DFT results

WSi2/AlP (001) metal-semiconductor junction / r2SCAN with HSE06 band edges (remark: this method failed a lab check: a barrier's change between two contacts on one III–V crystal; this method failed a lab check: a barrier's change between two nitrides or other such compounds on Si or Ge) / electron barrier 0.75 eV / hole barrier 1.51 eV
In0.3125Ga0.6875As0.0625Sb0.9375/In0.75Al0.25As on InAs(001) / HSE06+SOC / electron barrier from the first layer into the second -0.409 eV / hole barrier from the first layer into the second 0.763 eV / calculated first layer's gap 0.319 eV / calculated second layer's gap 0.674 eV
tetragonal Ga2AsP (100) [zincblende (110)]/cubic CuBr (110) heterojunction / r2SCAN+rVV10 (remark: not checked against measurements) / valence offset (film less substrate) -0.32 eV / conduction offset (film less substrate) 0.20 eV
tetragonal CuGaSe2 (110)/cubic CeO2 (110) heterojunction / r2SCAN+rVV10 with HSE06 band edges / valence offset (film less substrate) 2.22 eV / conduction offset (film less substrate) 0.10 eV